PBEsol predicts that MgRh2Si (Fm-3m, #225) has a phonon-limited resistivity at 300 K of 7 μΩ cm. PBEsol+DMFT gives Mn2SnSi (Cmmm) a largest lasting moment of a d shell in the paramagnet of 1.053 μB, a largest instantaneous moment of a d shell of 2.178 μB and a mass enhancement of the quasiparticles of 2.236.